DFT results

B- and P-doped silica glass with B:P:Si = 3:2:14 (simulated as Si28B6P4O75), reaction P=O + H2O → P(OH)-OH of one molecule with one P=O bond, at one 1.45 Å bond picked as typical, with the attacked P bonded to O at 1.45, O at 1.57, O at 1.57 and O at 1.58 Å, and the double bond's O to P at 1.45 Å, the 2nd of 2 such, in the product by r2SCAN+rVV10 (remark: the glass is a bond-switching model) → Bader charge on the attacked P atom 3.77 e, q_Bader(double-bond O) -1.38 e, QTAIM charge of the molecule's O atom -1.37 e, q_Bader(transferred H) 0.66 e